First-principles data

Q: What does vdW-DF-cx give for the GaAl₂PAs₂ (100) surface (space group Immm) (5.4 Å slab) (remark: doubtful: it includes the strain energy of another functional's geometry)?
A: The surface energy per unit area is 1.09 J m-2.

Task: estimate the r2SCAN result for intermetallic WPt₂ (space group C2/m).
Answer: mean density of states in a window of roughly ±0.4 eV centred on E_F 0.495 states/eV per atom